{"compound": "indium arsenide/InAs₁₋ₓPₓ (x = 0.625) heterojunction, pseudomorphic on AlSb(001)", "method": "HSE06 + spin-orbit coupling", "band offset CBM(InAs₀.₃₇₅P₀.₆₂₅) − CBM(InAs) [eV]": 0.287, "band offset VBM(InAs) − VBM(InAs₀.₃₇₅P₀.₆₂₅) [eV]": 0.112, "calculated Eg(InAs) [eV]": 0.175, "calculated Eg(InAs₀.₃₇₅P₀.₆₂₅) [eV]": 0.575}
{"compound": "InₓGa₁₋ₓAs (x = 0.4375)/AlAs₁₋ₓSbₓ (x = 0.25) heterojunction, pseudomorphic on In₀.₂₅Al₀.₇₅As(001)", "method": "HSE06 + spin-orbit coupling", "band offset CBM(AlAs₀.₇₅Sb₀.₂₅) − CBM(In₀.₄₃₇₅Ga₀.₅₆₂₅As) [eV]": 0.614, "band offset VBM(In₀.₄₃₇₅Ga₀.₅₆₂₅As) − VBM(AlAs₀.₇₅Sb₀.₂₅) [eV]": 0.255, "calculated Eg(In₀.₄₃₇₅Ga₀.₅₆₂₅As) [eV]": 0.743, "calculated Eg(AlAs₀.₇₅Sb₀.₂₅) [eV]": 1.61}
{"compound": "InₓAl₁₋ₓAs (x = 0.5)/gallium antimonide heterojunction, pseudomorphic on In₀.₆₂₅Al₀.₃₇₅As(001)", "method": "HSE06 + spin-orbit coupling", "band offset CBM(GaSb) − CBM(In₀.₅Al₀.₅As) [eV]": 0.403, "band offset VBM(In₀.₅Al₀.₅As) − VBM(GaSb) [eV]": -1.07, "calculated Eg(In₀.₅Al₀.₅As) [eV]": 1.35, "calculated Eg(GaSb) [eV]": 0.688}
{"compound": "Si0.125Ge0.875/Si0.40625Ge0.59375 on Si0.375Ge0.625(001)", "method": "HSE06 + spin-orbit coupling", "band offset CBM(Si₀.₄₀₆₂₅Ge₀.₅₉₃₇₅) − CBM(Si₀.₁₂₅Ge₀.₈₇₅) [eV]": -0.185, "band offset VBM(Si₀.₁₂₅Ge₀.₈₇₅) − VBM(Si₀.₄₀₆₂₅Ge₀.₅₉₃₇₅) [eV]": 0.282, "calculated Eg(Si₀.₁₂₅Ge₀.₈₇₅) [eV]": 0.834, "calculated Eg(Si₀.₄₀₆₂₅Ge₀.₅₉₃₇₅) [eV]": 0.931}